DFT results

La,Ta-codoped polar orthorhombic HfO2 (Pca2₁) with 12.5% La and 12.5% Ta on the cation sites, zero stress, one Hf24La4Ta4O64 SQS supercell, coherent switching path through the t-phase; HSE06 on r2SCAN+rVV10 geometries (remark: not checked against measurements; the polar phase is strongly distorted; the tetragonal structure is no minimum here, so the path may pass by others); ferroelectric switching barrier 33.3 meV per formula unit
ZrO2 (polar orthorhombic, Pca2_1) with Sc on 6.25% of cation sites and O-site vacancies of which 1.56% of O sites are compensating and 1.56% uncompensated, stress-free, single Zr30Sc2O62 special quasirandom structure, lowest-barrier path found without constraints for polarization reversal in 32 formula units; HSE06 on r2SCAN+rVV10 geometries (remark: not checked against measurements; a path that begins at a vacancy wasn't tried); ferroelectric switching barrier 34.6 meV per formula unit
Hf0.5Zr0.5O2 (polar orthorhombic, Pca2_1) with Ca on 3.12% of cation sites and O-site vacancies of which 1.56% of O sites are compensating and 1.56% uncompensated, no applied stress, one quasirandom Zr16Hf15CaO62 supercell, single-domain homogeneous reversal, Pbcm-mediated, O crossing from one side of the cation planes to the other; HSE06 on r2SCAN+rVV10 geometries (remark: not checked against measurements); ferroelectric switching barrier 178.5 meV per formula unit
wurtzite AlN alloyed with In at 33.3% of the cation sites, (0001) film, -1% biaxial strain, Al32In16N48 SQS cell, homogeneous polarization switching via the h-BN-like structure; HSE06 on r2SCAN+rVV10 geometries (remark: not checked against measurements); ferroelectric switching barrier 582.6 meV per formula unit
Sc,Nb-codoped polar orthorhombic HfO2 (Pca2₁) with 12.5% Sc and 12.5% Nb on the cation sites, no applied stress, Hf24Sc4Nb4O64 quasirandom supercell (one configuration), homogeneous reversal via polar-spacer layer interchange; GGA-PBEsol (remark: not checked against measurements); ferroelectric switching barrier 73.2 meV per formula unit; total energy change on polarization reversal with the dopant configuration frozen 2.8 meV per formula unit; spontaneous polarization Ps (half the switched charge along c) 55.3 μC/cm²
Zn-Mo co-doped wurtzite AlN with 12.5% Zn and 4.17% Mo on the cation sites, cell relaxed to zero stress, single Al40Zn6Mo2N48 SQS, all units switched together via the layered hexagonal phase; DFT-LDA (remark: not checked against measurements; a structure has almost no gap, so the k-mesh may be too coarse); ferroelectric switching barrier 155.3 meV per formula unit; total energy change on polarization reversal with the dopant configuration frozen 4.6 meV per formula unit
wurtzite AlN alloyed with B at 16.7% of the cation sites, (0001) film, in-plane biaxial strain -2%, a single quasi-random Al40B8N48 configuration, best (lowest) unconstrained path found for reversing P in 48 f.u.; r2SCAN+rVV10 (remark: not checked against measurements); ferroelectric switching barrier 86.5 meV per formula unit
polar Pca2₁ HfO2 containing Mg on 3.12% of cation sites together with compensating O-site vacancies on 1.56% of O sites, Hf31MgO63 SQS (one configuration), (111) film strained biaxially by +1%, collective polarization reversal, o-t-o path; HSE06 on r2SCAN+rVV10 geometries (remark: not checked against measurements; the tetragonal structure is distorted); ferroelectric switching barrier 60.7 meV per formula unit
polar orthorhombic Hf0.5Zr0.5O2 with Ge substituting for 6.25% of the cations, Hf15Zr15Ge2O64 SQS (one configuration), (111) film strained biaxially by +2%, collective polarization reversal, o-t-o path; HSE06 on r2SCAN+rVV10 geometries (remark: not checked against measurements; the tetragonal structure is distorted); ferroelectric switching barrier 22.3 meV per formula unit
ferroelectric orthorhombic (Pca2_1) Hf0.5Zr0.5O2 with 1.56% uncompensated oxygen vacancies (per O site), (001) film, in-plane biaxial strain -2%, a single quasi-random Hf16Zr16O63 configuration, best (lowest) unconstrained path found for reversing P in 32 f.u.; DFT-LDA (remark: not checked against measurements; the path passes a structure below both polar states; a path that begins at a vacancy wasn't tried); ferroelectric switching barrier 32.7 meV per formula unit
polar Pca2₁ HfO2 containing Sr on 6.25% of cation sites together with compensating O-site vacancies on 3.12% of O sites, no applied stress, Hf30Sr2O62 quasirandom supercell (one configuration), homogeneous reversal via polar-spacer layer interchange; GGA-PBEsol (remark: not checked against measurements); ferroelectric switching barrier 64.0 meV per formula unit; total energy change on polarization reversal with the dopant configuration frozen 53.4 meV per formula unit; spontaneous polarization Ps (half the switched charge along c) 43.6 μC/cm²
Zn-Ta co-doped wurtzite GaN with 16.7% Zn and 8.33% Ta on the cation sites, cell relaxed to zero stress, single Ga36Zn8Ta4N48 SQS, all units switched together via the layered hexagonal phase; r2SCAN+rVV10 (remark: not checked against measurements); ferroelectric switching barrier 372.1 meV per formula unit; total energy change on polarization reversal with the dopant configuration frozen 1.5 meV per formula unit; spontaneous polarization Ps (half the switched charge along c) 131.4 μC/cm²
wurtzite AlN alloyed with Er at 50% of the cation sites, cell relaxed to zero stress, single Al24Er24N48 SQS, all units switched together via the layered hexagonal phase; r²SCAN (remark: not checked against measurements); ferroelectric switching barrier 146.1 meV per formula unit; total energy change on polarization reversal with the dopant configuration frozen 11.1 meV per formula unit; spontaneous polarization Ps (half the switched charge along c) 88.4 μC/cm²
Mg-Hf co-doped wurtzite GaN with 25% Mg and 25% Hf on the cation sites, cell relaxed to zero stress, single Ga24Mg12Hf12N48 SQS, all units switched together via the layered hexagonal phase; HSE06 on r2SCAN+rVV10 geometries (remark: not checked against measurements); ferroelectric switching barrier 121.8 meV per formula unit
wurtzite GaN alloyed with Sc at 50% of the cation sites, (0001) film, in-plane biaxial strain +2%, a single quasi-random Ga24Sc24N48 configuration, best (lowest) unconstrained path found for reversing P in 48 f.u.; DFT-LDA (remark: not checked against measurements); ferroelectric switching barrier 35.7 meV per formula unit
polar orthorhombic (Pca21) ZrO2 with Ta on 12.5% of the cation sites and compensating vacancies on 3.12% of the cation sites, stress-free, one quasi-random Zr27Ta4O64 cell, lowest unconstrained path found for polarization reversal in 32 formula units; DFT-LDA (remark: not checked against measurements); ferroelectric switching barrier 30.5 meV per formula unit
wurtzite-type Al0.75Sc0.25N doped with zinc on 8.33% of the cation sites and oxygen on 8.33% of the anion sites, stress-free, single Al32Sc12Zn4N44O4 special quasirandom structure, lowest-barrier path found without constraints for polarization reversal in 48 formula units; GGA-PBEsol (remark: not checked against measurements); ferroelectric switching barrier 76.9 meV per formula unit
Pca2₁ ZrO2 with Ce on 12.5% of cation sites, the dopants filling neighbouring cation planes one after another along a, tetragonal-phase-mediated homogeneous ferroelectric switching, Zr28Ce4O64 supercell, zero external stress; DFT-LDA (remark: not checked against measurements); ferroelectric switching barrier 17.8 meV per formula unit; total energy change on polarization reversal with the dopant configuration frozen -0.1 meV per formula unit; spontaneous polarization Ps (half the switched charge along c) 51.7 μC/cm²
polar orthorhombic (Pca21) ZrO2 with La on 3.12% of the cation sites and Nb on 3.12% of the cation sites, stress-free, one quasi-random Zr30LaNbO64 cell, uniform polarization reversal with the polar and spacer layers swapping roles; HSE06 on r2SCAN+rVV10 geometries (remark: not checked against measurements; the band's highest image may be no saddle; may be too low, as this method's own top may lie elsewhere; another path to the same state is lower); ferroelectric switching barrier 39.1 meV per formula unit
HfO2 in the polar orthorhombic Pca2_1 structure with Ta replacing 12.5% of the cations and 3.12% of the cation sites left empty for charge compensation, no applied stress, Hf27Ta4O64 quasirandom supercell (one configuration), homogeneous reversal via polar-spacer layer interchange; r²SCAN (remark: not checked against measurements); ferroelectric switching barrier 36.2 meV per formula unit; total energy change on polarization reversal with the dopant configuration frozen -10.4 meV per formula unit; spontaneous polarization Ps (half the switched charge along c) 52.2 μC/cm²
polar orthorhombic Hf0.5Zr0.5O2 with Ce substituting for 3.12% of the cations, stress-free, single Zr16Hf15CeO64 special quasirandom structure, lowest-barrier path found without constraints for polarization reversal in 32 formula units; HSE06 on r2SCAN+rVV10 geometries (remark: not checked against measurements; its saddle is one of uniform reversal); ferroelectric switching barrier 51.9 meV per formula unit
wurtzite Al0.75Sc0.25N with La on 8.33% of the cation sites, (0001) film at 0% biaxial strain, one quasi-random Al32Sc12La4N48 cell, lowest unconstrained path found for polarization reversal in 48 formula units; DFT-LDA (remark: not checked against measurements); ferroelectric switching barrier 65.3 meV per formula unit
polar orthorhombic (Pca21) ZrO2, (111) film at +1% biaxial strain, uniform polarization reversal through the tetragonal structure; r²SCAN (remark: not checked against measurements); ferroelectric switching barrier 36.9 meV per formula unit; spontaneous polarization Ps (half the switched charge along c) 48.8 μC/cm²
wurtzite Al0.75Sc0.25N alloyed with Gd at 4.17% of the cation sites, stress-free, single Al34Sc12Gd2N48 special quasirandom structure, lowest-barrier path found without constraints for polarization reversal in 48 formula units; DFT-LDA (remark: not checked against measurements); ferroelectric switching barrier 71.0 meV per formula unit
polar Pca2₁ ZrO2 containing Ca on 3.12% of cation sites together with compensating O-site vacancies on 1.56% of O sites, (111) epitaxial film, biaxial strain of +2%, alloy modelled by one Zr31CaO63 SQS, spatially uniform switching by oxygen transit through the metal planes, via Pbcm; DFT-LDA (remark: not checked against measurements); ferroelectric switching barrier 144.8 meV per formula unit; total energy change on polarization reversal with the dopant configuration frozen -0.5 meV per formula unit; spontaneous polarization Ps (half the switched charge along c) 69.0 μC/cm²
Gd,Nb-codoped polar orthorhombic ZrO2 (Pca2₁) with 3.12% Gd and 3.12% Nb on the cation sites, zero stress, one Zr30GdNbO64 SQS supercell, coherent switching path through the t-phase; r²SCAN (remark: not checked against measurements); ferroelectric switching barrier 34.8 meV per formula unit; total energy change on polarization reversal with the dopant configuration frozen -2.4 meV per formula unit; spontaneous polarization Ps (half the switched charge along c) 51.1 μC/cm²
Li-Zr co-doped wurtzite GaN with 2.08% Li and 4.17% Zr on the cation sites, stress-free, single Ga45Zr2LiN48 special quasirandom structure, lowest-barrier path found without constraints for polarization reversal in 48 formula units; GGA-PBEsol (remark: not checked against measurements); ferroelectric switching barrier 103.3 meV per formula unit
Ca-Zr co-doped wurtzite AlN with 16.7% Ca and 16.7% Zr on the cation sites, cell relaxed to zero stress, single Al32Ca8Zr8N48 SQS, all units switched together via the layered hexagonal phase; r²SCAN (remark: not checked against measurements); ferroelectric switching barrier 175.7 meV per formula unit; total energy change on polarization reversal with the dopant configuration frozen -15.2 meV per formula unit; spontaneous polarization Ps (half the switched charge along c) 111.2 μC/cm²
polar orthorhombic ZrO2 with Ge substituting for 6.25% of the cations, (001) epitaxial film, biaxial strain of +1%, alloy modelled by one Zr30Ge2O64 SQS, spatially uniform switching by oxygen transit through the metal planes, via Pbcm; r²SCAN (remark: not checked against measurements); ferroelectric switching barrier 191.5 meV per formula unit; total energy change on polarization reversal with the dopant configuration frozen 0.2 meV per formula unit; spontaneous polarization Ps (half the switched charge along c) 81.3 μC/cm²
wurtzite GaN alloyed with Sc at 12.5% of the cation sites, cell relaxed to zero stress, single Ga42Sc6N48 SQS, all units switched together via the layered hexagonal phase; r2SCAN+rVV10 (remark: not checked against measurements); ferroelectric switching barrier 373.2 meV per formula unit; total energy change on polarization reversal with the dopant configuration frozen 0.7 meV per formula unit
polar orthorhombic (Pca21) ZrO2 with Mg on 3.12% of the cation sites and compensating vacancies on 1.56% of the O sites, (001) film at -2% biaxial strain, one quasi-random Zr31MgO63 cell, uniform polarization reversal with oxygen crossing the cation planes, through Pbcm; DFT-LDA (remark: not checked against measurements); ferroelectric switching barrier 127.5 meV per formula unit; total energy change on polarization reversal with the dopant configuration frozen -0.1 meV per formula unit; spontaneous polarization Ps (half the switched charge along c) 65.6 μC/cm²
polar orthorhombic (Pca21) HfO2, (111) film, +3% biaxial strain, homogeneous switching with exchange of the polar and spacer layers; r2SCAN+rVV10 (remark: not checked against measurements); ferroelectric switching barrier 44.8 meV per formula unit; spontaneous polarization Ps (half the switched charge along c) 44.3 μC/cm²; out-of-plane spontaneous polarisation 25.0 μC/cm²